Relaxed structures from a DFT study of interstitial N at the C core of the basal 90° Shockley partial in SiC (P63mc)

They can include metastable forms and reference structures, such as a clean host or a free molecule. Learned potentials proposed many of the starting structures, and made any amorphous part.

The defect in the dipole's cell (C448NSi448, charge +1), relaxed in r2SCAN:
897
Lattice="19.5527 -20.1928 -1.5565 17.7566 20.1928 1.5522 0 0 12.3107" pbc="T T T"
C 17.567 -17.968 -0.018
Si 19.354 -17.342 -0.015
C 19.443 -15.45 -0.014
Si 15.93 -14.8 -0.013
Si 21.228 -14.819 -0.014
C 15.965 -12.911 -0.011
C 21.277 -12.919 -0.014
Si 14.201 -12.283 -0.009
Si 19.506 -12.29 -0.013
Si 24.84 -12.299 -0.017
C 14.206 -10.411 -0.009
C 19.521 -10.4 -0.012
C 24.861 -10.392 -0.013
Si 12.431 -9.8 -0.006
Si 17.745 -9.777 -0.011
Si 23.081 -9.752 -0.012
Si 28.429 -9.759 -0.013
C 12.424 -7.927 -0.006
C 17.731 -7.886 -0.012
C 23.079 -7.843 -0.011
C 28.443 -7.832 -0.008
Si 8.895 -7.318 -0.002
Si 14.193 -7.317 -0.015
Si 19.499 -7.249 -0.012
Si 24.861 -7.195 -0.009
Si 30.236 -7.207 -0.016
C 14.169 -5.451 -0.024
C 8.914 -5.44 -0.001
C 19.453 -5.36 -0.015
C 24.835 -5.284 -0.006
C 30.263 -5.291 -0.021
Si 10.688 -4.862 0.031
Si 5.426 -4.777 0.002
Si 15.91 -4.779 -0.015
Si 21.216 -4.709 -0.015
Si 32.084 -4.692 -0.012
Si 26.623 -4.617 0.029
C 5.517 -2.883 0.01
C 15.83 -2.887 -0.024
C 21.105 -2.814 -0.021
C 32.164 -2.787 -0.018
Si 14.062 -2.302 -0.01
Si 3.787 -2.222 0.005
Si 19.293 -2.205 -0.021
Si 24.647 -2.114 0.007
Si 30.375 -2.109 -0.031
C 3.965 -0.325 0.006
C 19.083 -0.319 -0.025
C 36.001 -0.306 -0.011
C 10.724 -2.983 0.089
C 26.567 -2.683 0.088
Si 8.997 -2.415 0.051
N 9.299 -0.627 0.191
Si 12.116 0.182 0.265
Si 27.164 0.54 0.367
Si 25.075 0.539 1.399
C 20.214 -17.978 1.528
Si 22.015 -17.353 1.531
C 22.103 -15.459 1.527
C 16.797 -15.436 1.525
Si 18.573 -14.81 1.524
Si 23.898 -14.836 1.526
C 13.32 -12.886 1.53
C 18.618 -12.916 1.526
C 23.943 -12.929 1.525
Si 16.852 -12.289 1.527
Si 22.169 -12.29 1.526
C 11.548 -10.411 1.536
C 16.862 -10.408 1.528
C 22.189 -10.392 1.527
C 27.535 -10.404 1.526
Si 9.772 -9.803 1.536
Si 15.088 -9.792 1.532
Si 20.408 -9.764 1.528
Si 25.756 -9.748 1.526
C 9.772 -7.934 1.533
C 15.075 -7.912 1.532
C 20.397 -7.866 1.528
C 25.763 -7.828 1.529
Si 11.544 -7.345 1.541
Si 16.839 -7.278 1.528
Si 22.172 -7.225 1.528
Si 27.551 -7.186 1.535
C 6.281 -5.418 1.538
C 16.798 -5.397 1.525
C 22.127 -5.332 1.527
C 27.56 -5.267 1.545
Si 13.307 -4.881 1.528
Si 8.05 -4.833 1.544
Si 18.55 -4.741 1.525
Si 23.9 -4.674 1.53
Si 29.387 -4.656 1.532
C 13.307 -3.049 1.516
C 2.899 -2.854 1.543
C 18.447 -2.848 1.519
C 23.783 -2.78 1.531
C 29.456 -2.76 1.531
Si 6.402 -2.251 1.54
Si 16.658 -2.246 1.52
Si 21.95 -2.175 1.526
Si 33.117 -2.176 1.525
C 6.61 -0.358 1.529
C 16.454 -0.358 1.511
C 1.33 -0.312 1.543
C 21.696 -0.293 1.523
C 33.354 -0.284 1.497
Si 8.411 0.229 1.475
Si 14.663 0.234 1.482
Si 3.127 0.315 1.548
Si 19.899 0.324 1.528
Si 35.152 0.334 1.52
Si 29.921 0.393 1.521
C 8.736 2.098 1.461
C 14.356 2.123 1.542
C 3.322 2.205 1.541
C 19.716 2.216 1.533
C 24.902 2.39 1.547
Si 10.608 2.692 1.547
Si 5.133 2.825 1.535
Si 16.132 2.802 1.537
Si 21.461 2.866 1.534
Si 31.848 2.891 1.542
C 10.616 4.616 1.536
C 5.221 4.717 1.536
C 16.043 4.69 1.537
C 21.385 4.752 1.543
C 31.912 4.777 1.542
Si 7.026 5.326 1.522
Si 12.419 5.272 1.538
Si 17.819 5.345 1.54
Si 28.417 5.459 1.549
C 7.063 7.24 1.534
C 12.419 7.195 1.541
C 17.784 7.242 1.543
C 28.419 7.325 1.547
Si 10.639 7.848 1.541
Si 15.997 7.854 1.544
Si 21.335 7.894 1.547
C 10.652 9.766 1.544
C 16.001 9.753 1.546
C 21.33 9.776 1.548
Si 14.225 10.393 1.546
Si 19.558 10.4 1.547
C 14.253 12.301 1.548
C 19.58 12.294 1.548
Si 16.042 12.926 1.548
Si 21.356 12.914 1.55
C 16.101 14.821 1.55
Si 16.255 17.992 1.549
C 11.546 -5.488 1.552
C 8.109 -2.945 1.551
Si 27.663 -2.092 1.604
C 30.074 2.287 1.556
Si 26.653 2.994 1.6
C 26.655 4.851 1.574
Si 23.137 5.41 1.551
C 23.112 7.291 1.551
Si 26.645 7.922 1.554
C 26.643 9.787 1.55
Si 24.871 10.402 1.551
C 24.879 12.28 1.551
C 21.407 14.801 1.552
Si 17.896 15.451 1.551
C 18.008 17.348 1.553
Si 11.626 -2.382 1.658
C 28.151 -0.238 1.733
C 12.121 -0.561 2.085
C 13.66 -0.53 2.847
Si 14.067 -2.358 3.042
Si 24.688 -2.117 3.04
C 9.185 -0.413 2.958
C 30.815 -0.251 3.012
C 24.41 -0.235 2.996
Si 22.555 0.362 3.041
Si 32.557 0.358 3.049
Si 7.849 2.773 3.043
C 17.562 -17.967 3.062
Si 19.35 -17.34 3.064
C 19.44 -15.448 3.064
Si 15.94 -14.787 3.065
Si 21.225 -14.817 3.064
C 15.972 -12.903 3.067
C 21.275 -12.917 3.064
Si 14.204 -12.286 3.071
Si 19.504 -12.29 3.065
Si 24.842 -12.298 3.063
C 14.208 -10.414 3.073
C 19.52 -10.4 3.067
C 24.862 -10.391 3.066
Si 12.434 -9.806 3.076
Si 17.743 -9.777 3.069
Si 23.081 -9.751 3.066
Si 28.429 -9.757 3.068
C 12.428 -7.939 3.079
C 17.728 -7.886 3.071
C 23.079 -7.843 3.067
C 28.443 -7.83 3.075
Si 8.894 -7.336 3.072
Si 14.192 -7.317 3.08
Si 19.497 -7.249 3.068
Si 24.861 -7.196 3.067
Si 30.236 -7.207 3.076
C 8.912 -5.472 3.067
C 14.168 -5.45 3.085
C 19.448 -5.36 3.068
C 24.837 -5.287 3.067
C 30.266 -5.291 3.083
Si 10.672 -4.873 3.09
Si 5.429 -4.775 3.076
Si 15.913 -4.79 3.069
Si 21.211 -4.711 3.066
Si 32.091 -4.7 3.074
Si 26.626 -4.619 3.074
C 10.695 -3.013 3.116
C 5.525 -2.878 3.076
C 15.838 -2.907 3.062
C 21.092 -2.818 3.064
C 32.184 -2.805 3.077
C 26.575 -2.687 3.076
Si 9.008 -2.307 3.056
Si 3.796 -2.222 3.081
Si 19.28 -2.207 3.065
Si 30.413 -2.113 3.068
C 3.986 -0.326 3.084
C 19.048 -0.324 3.06
C 35.993 -0.303 3.07
Si 0.491 0.324 3.086
Si 5.783 0.288 3.085
Si 17.247 0.293 3.057
C 11.449 2.068 3.125
C 6.016 2.174 3.074
C 17.054 2.185 3.066
C 22.347 2.249 3.075
C 32.7 2.252 3.074
C 27.517 2.379 3.146
Si 13.345 2.684 3.07
Si 18.811 2.836 3.068
Si 24.063 2.934 3.097
Si 34.473 2.868 3.073
Si 29.267 2.998 3.091
C 13.314 4.614 3.073
C 7.915 4.671 3.059
C 18.724 4.723 3.075
C 24.021 4.807 3.1
C 29.29 4.851 3.083
Si 9.724 5.284 3.08
Si 15.114 5.295 3.074
Si 20.487 5.374 3.08
Si 31.061 5.433 3.082
Si 25.774 5.45 3.108
C 9.742 7.208 3.081
C 15.097 7.209 3.079
C 20.453 7.265 3.084
C 25.763 7.319 3.096
Si 13.315 7.843 3.079
Si 7.965 7.872 3.077
Si 18.672 7.874 3.082
Si 23.989 7.914 3.09
Si 29.305 7.916 3.087
C 13.324 9.753 3.082
C 18.67 9.764 3.084
C 23.985 9.785 3.087
Si 11.549 10.414 3.083
Si 16.895 10.393 3.083
Si 22.214 10.404 3.087
C 11.569 12.338 3.086
C 16.923 12.294 3.086
C 22.229 12.29 3.088
Si 13.368 12.946 3.084
Si 18.705 12.922 3.087
Si 24.003 12.894 3.09
C 13.415 14.847 3.085
C 18.763 14.813 3.089
Si 20.548 15.442 3.091
Si 15.225 15.464 3.087
C 15.33 17.363 3.087
Si 18.912 17.984 3.093
Si 10.955 0.202 3.268
Si 27.87 0.566 3.439
Si 8.408 0.238 4.5
Si 14.463 0.234 4.519
Si 29.963 0.539 4.469
C 20.214 -17.977 4.601
Si 22.013 -17.351 4.604
C 22.101 -15.457 4.602
C 16.793 -15.438 4.603
Si 18.57 -14.811 4.603
Si 23.897 -14.833 4.601
C 13.317 -12.894 4.61
C 18.617 -12.916 4.604
C 23.942 -12.927 4.601
Si 16.851 -12.289 4.607
Si 22.168 -12.288 4.602
C 11.549 -10.413 4.615
C 16.861 -10.407 4.61
C 22.188 -10.391 4.604
C 27.534 -10.402 4.605
Si 9.774 -9.808 4.613
Si 15.088 -9.791 4.614
Si 20.408 -9.762 4.606
Si 25.757 -9.745 4.605
C 9.775 -7.943 4.609
C 15.075 -7.912 4.62
C 20.398 -7.863 4.606
C 25.762 -7.825 4.607
Si 11.545 -7.342 4.616
Si 16.837 -7.275 4.613
Si 22.174 -7.222 4.606
Si 27.546 -7.176 4.613
C 11.537 -5.483 4.625
C 6.281 -5.43 4.609
C 16.793 -5.393 4.615
C 22.134 -5.325 4.605
C 27.538 -5.243 4.624
Si 8.053 -4.843 4.597
Si 13.276 -4.822 4.617
Si 18.543 -4.737 4.607
Si 23.91 -4.667 4.604
Si 29.342 -4.605 4.608
C 8.119 -2.967 4.566
C 2.902 -2.853 4.619
C 13.227 -2.929 4.61
C 18.427 -2.842 4.603
C 23.816 -2.764 4.594
C 29.339 -2.632 4.603
Si 6.42 -2.269 4.611
Si 16.628 -2.239 4.6
Si 21.959 -2.172 4.595
Si 33.128 -2.177 4.607
C 6.63 -0.37 4.627
C 16.334 -0.358 4.556
C 1.359 -0.313 4.628
C 21.693 -0.293 4.57
C 33.355 -0.285 4.603
Si 3.175 0.31 4.644
Si 19.892 0.324 4.585
Si 35.15 0.335 4.612
Si 25.116 0.39 4.595
C 8.739 2.121 4.581
C 14.33 2.129 4.584
C 3.343 2.2 4.63
C 19.71 2.216 4.604
C 24.95 2.289 4.629
C 30.131 2.39 4.62
Si 5.162 2.806 4.634
Si 16.118 2.791 4.593
Si 21.453 2.867 4.609
Si 31.881 2.934 4.615
C 10.618 4.642 4.636
C 5.232 4.706 4.624
C 16.039 4.685 4.609
C 21.381 4.753 4.617
C 26.653 4.838 4.65
C 31.931 4.806 4.618
Si 7.034 5.322 4.614
Si 12.425 5.282 4.616
Si 17.816 5.342 4.612
Si 23.13 5.422 4.626
Si 28.417 5.448 4.633
C 7.066 7.239 4.617
C 12.422 7.203 4.618
C 17.784 7.24 4.618
C 23.108 7.299 4.627
C 28.42 7.317 4.628
Si 10.641 7.853 4.62
Si 15.998 7.856 4.615
Si 21.332 7.896 4.623
Si 26.646 7.919 4.633
C 10.653 9.77 4.622
C 16.001 9.754 4.619
C 21.328 9.776 4.624
C 26.643 9.782 4.628
Si 14.225 10.396 4.62
Si 19.557 10.401 4.623
Si 24.869 10.396 4.627
C 14.252 12.305 4.623
C 19.58 12.295 4.625
C 24.876 12.271 4.626
Si 16.042 12.927 4.624
Si 21.356 12.915 4.627
C 16.101 14.822 4.625
C 21.408 14.803 4.628
Si 17.896 15.453 4.628
C 18.008 17.351 4.631
Si 16.253 17.993 4.627
Si 11.458 -2.378 4.693
Si 27.382 -2.063 4.671
Si 10.61 2.731 4.653
Si 26.66 2.976 4.673
C 26.891 -0.231 4.796
C 10.942 -0.566 5.002
C 9.473 -0.561 5.743
C 17.564 -17.967 6.135
Si 19.349 -17.34 6.137
C 19.44 -15.448 6.14
Si 15.929 -14.8 6.143
Si 21.224 -14.816 6.139
C 15.964 -12.911 6.145
C 21.274 -12.916 6.141
Si 14.201 -12.283 6.148
Si 19.504 -12.289 6.142
Si 24.841 -12.296 6.139
C 19.52 -10.399 6.144
C 24.862 -10.39 6.142
Si 17.744 -9.774 6.147
Si 23.081 -9.75 6.143
Si 28.431 -9.755 6.143
C 17.73 -7.884 6.15
C 23.079 -7.842 6.144
C 28.443 -7.829 6.148
Si 8.891 -7.347 6.144
Si 19.498 -7.247 6.146
Si 24.861 -7.194 6.146
Si 30.236 -7.206 6.14
C 8.905 -5.494 6.133
C 19.45 -5.357 6.144
C 24.835 -5.283 6.149
C 30.264 -5.29 6.134
Si 5.423 -4.797 6.145
Si 15.895 -4.764 6.15
Si 21.212 -4.707 6.142
Si 32.084 -4.692 6.143
C 5.515 -2.908 6.136
C 15.796 -2.871 6.148
C 21.095 -2.811 6.136
C 32.164 -2.787 6.137
Si 8.992 -2.386 6.082
Si 19.277 -2.202 6.136
Si 30.375 -2.109 6.124
C 13.762 -0.383 6.137
C 19.037 -0.318 6.121
C 24.232 -0.259 6.097
C 36.007 -0.305 6.142
C 30.636 -0.218 6.076
Si 17.208 0.297 6.114
Si 22.489 0.353 6.118
Si 32.488 0.368 6.12
C 17.04 2.189 6.133
C 22.337 2.249 6.144
Si 7.916 2.758 6.143
Si 13.438 2.78 6.141
Si 18.805 2.833 6.141
Si 15.143 5.326 6.15
C 14.204 -10.411 6.151
Si 12.432 -9.799 6.156
C 12.422 -7.927 6.162
Si 14.184 -7.298 6.156
C 14.15 -5.419 6.16
Si 10.666 -4.896 6.174
Si 26.623 -4.616 6.184
C 10.677 -3.066 6.207
C 26.567 -2.682 6.244
Si 14.015 -2.269 6.154
Si 3.803 -2.229 6.16
Si 24.647 -2.113 6.162
C 4.056 -0.335 6.2
Si 0.492 0.324 6.155
Si 5.92 0.258 6.233
C 11.657 2.127 6.168
C 6.071 2.156 6.185
C 32.687 2.254 6.152
C 27.506 2.357 6.225
Si 24.056 2.939 6.15
Si 29.259 2.947 6.174
Si 34.467 2.865 6.153
C 7.932 4.67 6.155
C 13.363 4.675 6.15
C 18.722 4.722 6.151
C 24.017 4.809 6.158
C 29.284 4.82 6.17
Si 9.736 5.304 6.169
Si 20.486 5.372 6.156
Si 25.773 5.447 6.182
Si 31.054 5.421 6.16
C 9.745 7.222 6.164
C 15.112 7.229 6.157
C 20.454 7.264 6.16
C 25.763 7.317 6.173
Si 7.966 7.877 6.158
Si 13.325 7.853 6.155
Si 18.673 7.875 6.157
Si 23.988 7.911 6.167
Si 29.305 7.917 6.166
C 13.329 9.758 6.159
C 18.669 9.764 6.16
C 23.984 9.78 6.165
Si 11.552 10.412 6.161
Si 16.895 10.394 6.159
Si 22.212 10.401 6.163
C 11.575 12.329 6.164
C 16.922 12.295 6.162
C 22.227 12.286 6.164
Si 13.371 12.944 6.164
Si 18.704 12.921 6.164
Si 24.001 12.887 6.164
C 13.421 14.844 6.167
C 18.763 14.813 6.166
Si 20.548 15.441 6.168
Si 15.229 15.463 6.166
C 15.337 17.361 6.167
Si 18.917 17.984 6.171
Si 11.98 0.235 6.273
Si 27.165 0.54 6.523
Si 9.435 0.231 7.446
C 8.079 -3.03 7.598
Si 25.075 0.539 7.553
C 8.958 2.12 7.617
C 20.208 -17.978 7.676
Si 22.006 -17.35 7.675
C 22.098 -15.456 7.676
C 16.796 -15.436 7.68
Si 18.571 -14.809 7.679
Si 23.893 -14.831 7.671
C 13.318 -12.887 7.686
C 18.616 -12.915 7.681
C 23.94 -12.926 7.676
Si 16.85 -12.288 7.682
Si 22.167 -12.288 7.679
C 11.547 -10.409 7.694
C 16.86 -10.406 7.684
C 22.188 -10.39 7.682
C 27.537 -10.403 7.682
Si 9.772 -9.801 7.695
Si 15.086 -9.787 7.688
Si 20.408 -9.763 7.683
Si 25.758 -9.747 7.681
C 9.769 -7.93 7.694
C 15.073 -7.903 7.691
C 20.398 -7.865 7.683
C 25.764 -7.828 7.684
Si 11.54 -7.329 7.705
Si 16.836 -7.268 7.687
Si 22.173 -7.225 7.682
Si 27.551 -7.185 7.69
C 11.527 -5.466 7.72
C 6.266 -5.443 7.689
C 16.79 -5.383 7.686
C 22.128 -5.331 7.681
C 27.561 -5.267 7.701
Si 8.04 -4.875 7.656
Si 13.264 -4.798 7.696
Si 18.544 -4.734 7.682
Si 23.9 -4.673 7.685
Si 29.388 -4.656 7.687
C 2.905 -2.863 7.696
C 13.194 -2.905 7.702
C 18.43 -2.84 7.678
C 23.782 -2.779 7.685
C 29.456 -2.759 7.686
Si 6.378 -2.351 7.69
Si 11.43 -2.306 7.726
Si 16.634 -2.228 7.681
Si 21.948 -2.174 7.677
Si 33.117 -2.177 7.679
C 1.339 -0.315 7.692
C 16.403 -0.343 7.676
C 21.688 -0.291 7.669
C 33.353 -0.284 7.65
Si 3.141 0.31 7.7
Si 14.599 0.28 7.679
Si 19.886 0.327 7.669
Si 35.149 0.334 7.67
Si 29.92 0.393 7.676
C 3.332 2.202 7.698
C 14.371 2.17 7.687
C 19.709 2.219 7.68
C 30.073 2.287 7.712
C 24.901 2.391 7.702
Si 5.153 2.812 7.693
Si 10.744 2.775 7.702
Si 16.144 2.816 7.683
Si 21.457 2.867 7.685
Si 31.847 2.891 7.697
C 5.228 4.711 7.693
C 10.675 4.669 7.704
C 16.055 4.706 7.69
C 21.383 4.752 7.696
C 31.911 4.776 7.698
C 26.655 4.851 7.73
Si 7.032 5.328 7.681
Si 12.46 5.315 7.695
Si 17.827 5.352 7.692
Si 23.136 5.409 7.705
Si 28.417 5.459 7.705
C 7.064 7.242 7.694
C 12.435 7.223 7.697
C 17.79 7.248 7.697
C 23.112 7.29 7.706
C 28.419 7.324 7.704
Si 10.647 7.858 7.701
Si 16.005 7.865 7.696
Si 21.335 7.892 7.7
Si 26.645 7.921 7.711
C 10.654 9.773 7.702
C 16.003 9.76 7.699
C 21.328 9.772 7.701
C 26.643 9.784 7.707
Si 14.226 10.397 7.7
Si 19.556 10.398 7.7
Si 24.867 10.393 7.704
C 14.253 12.304 7.703
C 19.577 12.291 7.702
C 24.872 12.265 7.703
Si 16.043 12.926 7.702
Si 21.353 12.908 7.703
C 16.102 14.821 7.704
C 21.403 14.793 7.704
Si 17.898 15.45 7.706
C 18.012 17.347 7.708
Si 16.258 17.992 7.704
Si 27.663 -2.092 7.76
C 11.188 -0.413 7.831
Si 26.653 2.994 7.755
C 6.728 -0.51 7.864
C 28.151 -0.238 7.889
C 8.217 -0.505 8.583
Si 8.82 -2.326 9.124
C 24.408 -0.234 9.148
Si 7.92 2.745 9.143
C 17.561 -17.968 9.216
Si 19.348 -17.341 9.216
C 19.439 -15.449 9.218
Si 15.94 -14.787 9.221
Si 21.224 -14.817 9.216
C 15.97 -12.903 9.223
C 21.274 -12.917 9.218
Si 14.202 -12.284 9.226
Si 19.503 -12.289 9.22
Si 24.841 -12.299 9.214
C 14.205 -10.412 9.227
C 19.52 -10.399 9.222
C 24.863 -10.392 9.22
Si 12.433 -9.798 9.232
Si 17.744 -9.776 9.223
Si 23.081 -9.752 9.22
Si 28.43 -9.757 9.223
C 12.425 -7.925 9.238
C 17.731 -7.885 9.222
C 23.08 -7.843 9.221
C 28.443 -7.83 9.23
Si 8.889 -7.323 9.23
Si 14.187 -7.297 9.228
Si 19.499 -7.248 9.221
Si 24.862 -7.196 9.222
Si 30.236 -7.207 9.232
C 8.892 -5.452 9.225
C 14.154 -5.416 9.227
C 19.451 -5.359 9.219
C 24.838 -5.287 9.221
C 30.266 -5.291 9.239
Si 5.423 -4.801 9.238
Si 10.637 -4.825 9.236
Si 15.899 -4.76 9.224
Si 21.213 -4.71 9.219
Si 32.091 -4.7 9.229
Si 26.626 -4.619 9.229
C 15.8 -2.867 9.223
C 21.095 -2.817 9.216
C 32.184 -2.805 9.232
C 26.575 -2.687 9.23
Si 14.023 -2.256 9.228
Si 3.792 -2.241 9.239
Si 19.285 -2.204 9.214
Si 24.688 -2.117 9.193
Si 30.413 -2.113 9.223
C 13.776 -0.372 9.244
C 3.956 -0.341 9.246
C 19.057 -0.32 9.205
C 30.814 -0.251 9.167
C 35.986 -0.304 9.219
Si 0.479 0.323 9.229
Si 17.265 0.305 9.206
Si 22.552 0.362 9.19
Si 32.557 0.357 9.203
C 6.047 2.146 9.214
C 17.059 2.198 9.22
C 22.344 2.249 9.227
C 32.7 2.252 9.229
Si 13.46 2.787 9.243
Si 18.816 2.842 9.222
Si 34.472 2.867 9.227
Si 29.267 2.998 9.247
C 7.936 4.655 9.203
C 13.369 4.678 9.235
C 18.729 4.729 9.231
C 29.29 4.851 9.239
Si 9.747 5.282 9.237
Si 15.15 5.332 9.233
Si 20.491 5.376 9.235
Si 31.061 5.432 9.238
C 9.747 7.208 9.24
C 15.114 7.233 9.236
C 20.456 7.267 9.24
Si 7.968 7.873 9.233
Si 13.326 7.855 9.239
Si 18.676 7.878 9.237
Si 23.988 7.912 9.246
Si 29.304 7.918 9.244
C 13.328 9.761 9.241
C 18.67 9.766 9.24
C 23.983 9.782 9.244
Si 11.551 10.418 9.241
Si 16.896 10.396 9.24
Si 22.21 10.398 9.242
C 11.57 12.341 9.242
C 16.922 12.295 9.242
C 22.222 12.28 9.243
Si 13.368 12.947 9.241
Si 18.704 12.919 9.242
Si 23.994 12.879 9.242
C 13.416 14.847 9.24
C 18.763 14.81 9.244
Si 20.549 15.434 9.245
Si 15.226 15.464 9.242
C 15.33 17.362 9.24
Si 18.917 17.981 9.246
C 5.519 -2.92 9.251
C 10.593 -2.915 9.262
Si 11.963 0.237 9.336
Si 5.737 0.253 9.257
C 11.671 2.121 9.274
C 27.517 2.378 9.301
Si 24.061 2.934 9.252
C 24.02 4.807 9.255
Si 25.773 5.45 9.264
C 25.763 7.319 9.253
Si 27.87 0.565 9.595
Si 8.273 0.263 10.29
Si 29.964 0.539 10.625
Si 23.895 -14.833 10.749
C 23.818 -2.765 10.748
Si 21.964 -2.173 10.748
C 16.448 -0.343 10.746
C 21.701 -0.293 10.721
Si 14.652 0.274 10.745
Si 19.904 0.326 10.736
Si 25.114 0.39 10.749
C 8.765 2.087 10.708
Si 7.031 5.317 10.749
C 20.211 -17.978 10.754
Si 22.009 -17.35 10.753
C 22.101 -15.457 10.754
C 16.794 -15.438 10.759
Si 18.572 -14.812 10.759
C 13.315 -12.892 10.764
C 18.618 -12.917 10.76
C 23.942 -12.927 10.753
Si 16.852 -12.289 10.762
Si 22.168 -12.289 10.757
C 11.546 -10.409 10.768
C 16.862 -10.408 10.763
C 22.189 -10.391 10.759
C 27.534 -10.407 10.758
Si 9.773 -9.796 10.771
Si 15.089 -9.791 10.762
Si 20.409 -9.763 10.76
Si 25.757 -9.748 10.759
C 9.771 -7.922 10.769
C 15.078 -7.912 10.759
C 20.4 -7.864 10.76
C 25.762 -7.827 10.762
Si 11.539 -7.319 10.769
Si 16.839 -7.273 10.76
Si 22.175 -7.223 10.76
Si 27.546 -7.177 10.769
C 6.285 -5.42 10.777
C 11.524 -5.442 10.773
C 16.797 -5.388 10.756
C 22.136 -5.326 10.758
C 27.538 -5.243 10.78
Si 8.051 -4.815 10.766
Si 13.276 -4.817 10.766
Si 18.549 -4.736 10.757
Si 23.912 -4.667 10.758
Si 29.342 -4.605 10.764
C 2.897 -2.859 10.776
C 8.12 -2.911 10.777
C 13.213 -2.921 10.764
C 18.442 -2.843 10.753
C 29.338 -2.632 10.759
Si 11.454 -2.394 10.821
Si 6.394 -2.265 10.791
Si 16.654 -2.229 10.752
Si 33.127 -2.178 10.762
Si 27.381 -2.063 10.826
C 6.585 -0.371 10.81
C 1.323 -0.314 10.772
C 33.354 -0.285 10.758
Si 3.116 0.313 10.78
Si 35.149 0.334 10.766
C 3.326 2.202 10.766
C 14.387 2.164 10.776
C 19.712 2.219 10.76
C 24.948 2.289 10.783
C 30.131 2.39 10.775
Si 10.682 2.668 10.793
Si 5.145 2.816 10.754
Si 16.155 2.817 10.768
Si 21.454 2.868 10.765
Si 31.882 2.933 10.771
Si 26.659 2.976 10.829
C 10.639 4.601 10.785
C 5.225 4.711 10.76
C 16.059 4.705 10.771
C 21.383 4.755 10.774
C 26.652 4.837 10.805
C 31.931 4.805 10.774
Si 12.438 5.284 10.775
Si 17.829 5.353 10.773
Si 23.131 5.423 10.783
Si 28.416 5.448 10.788
C 7.065 7.235 10.764
C 12.423 7.203 10.774
C 17.79 7.248 10.776
C 23.109 7.299 10.785
C 28.418 7.318 10.784
Si 10.643 7.852 10.777
Si 16.004 7.863 10.777
Si 21.333 7.896 10.781
Si 26.646 7.922 10.79
C 10.653 9.769 10.778
C 16.003 9.759 10.779
C 21.327 9.776 10.782
C 26.643 9.787 10.786
Si 14.226 10.397 10.78
Si 19.556 10.399 10.78
Si 24.869 10.398 10.784
C 14.252 12.305 10.78
C 19.577 12.291 10.782
C 24.874 12.275 10.783
Si 16.042 12.926 10.781
Si 21.353 12.907 10.783
C 16.101 14.822 10.781
C 21.402 14.791 10.786
Si 17.897 15.45 10.782
C 18.008 17.349 10.783
Si 16.252 17.992 10.78
C 11.166 -0.457 10.993
C 26.889 -0.231 10.951
C 9.764 -0.341 11.232
C 30.637 -0.218 12.232
C 13.87 -0.41 12.259
C 24.232 -0.26 12.254
Si 0.482 0.324 12.312
Si 5.763 0.296 12.323
Si 17.283 0.3 12.285
Si 22.489 0.352 12.276
Si 32.49 0.368 12.276
C 6.005 2.179 12.299
C 17.059 2.191 12.307
C 22.337 2.248 12.3
C 32.688 2.253 12.308
Si 7.839 2.757 12.255
Si 13.441 2.761 12.319
Si 18.818 2.838 12.306
Si 24.057 2.938 12.306
Si 29.259 2.947 12.33
Si 34.469 2.864 12.31
C 7.914 4.662 12.284
C 13.352 4.656 12.312
C 18.728 4.725 12.312
C 24.018 4.809 12.314
C 29.284 4.82 12.325
Si 9.724 5.277 12.308
Si 15.138 5.32 12.31
Si 20.49 5.375 12.315
Si 25.773 5.448 12.338
Si 31.054 5.422 12.315
C 9.742 7.204 12.312
C 15.108 7.223 12.312
C 20.455 7.265 12.319
C 25.763 7.317 12.329
Si 13.319 7.843 12.315
Si 7.965 7.87 12.307
Si 18.674 7.876 12.317
Si 23.989 7.913 12.324
Si 29.303 7.919 12.32
C 13.327 9.752 12.317
C 18.67 9.765 12.319
C 23.985 9.785 12.323
Si 11.552 10.41 12.318
Si 16.895 10.393 12.319
Si 22.214 10.403 12.321
C 11.575 12.327 12.32
C 16.921 12.294 12.32
C 22.23 12.29 12.322
Si 13.37 12.944 12.321
Si 18.703 12.92 12.321
Si 24.005 12.893 12.324
C 13.421 14.844 12.323
C 18.761 14.811 12.322
Si 20.546 15.437 12.324
Si 15.228 15.463 12.321
C 15.337 17.361 12.321
Si 18.909 17.982 12.324
C 11.644 2.054 12.373
C 27.505 2.357 12.38
